Simulation summary

A Ga atom (bonded to 5 O; 3.59 Å from the defect) at interstitial H (charge -1; as a hydroxyl; nearest metals Zn at 2.4 Å, In at 2.7 Å, Zn at 2.8 Å, In at 2.9 Å and In at 2.9 Å) in low-density a-InGaZnO4 (ρ = 5.24 g/cm³) was studied in HSE06 on r2SCAN geometries (remark: such values missed their lab check; a learned potential made the glass; it may ionize in a larger cell; metals trap two of the electrons, and in HSE06 such forms are almost never as stable as charge +1), where its quadrupole interaction constant C_Q of the ⁷¹Ga nucleus equals 13.5 MHz.